DFT results

With GGA-PBEsol, we obtain for the (10-10) face of ZrCoC (space group P-62m) (5.1 Å thick) a surface energy of 2.69 J/m2.